{"formula": "tetragonal Ru2PtCuAl2", "sg": "P4/mmm", "xc": "GGA-PBEsol", "remark": "without LO-TO splitting", "highest optical phonon frequency at Γ [1/cm]": 343}